DFT results

- Ag at the [1-10]-tilt Σ11 (113) symmetric grain boundary in fcc Rh, sitting substitutionally on Rh positions, solute excess counted as 8.35 solute atoms per nm²: r²SCAN shortest Ag–Ag interatomic distance 2.69 Å, min. Ag-Rh interatomic distance, d_min 2.72 Å, Q_Bader of solute Ag 0.07 e, additional expansion perpendicular to the boundary plane vs. the clean boundary 0.16 Å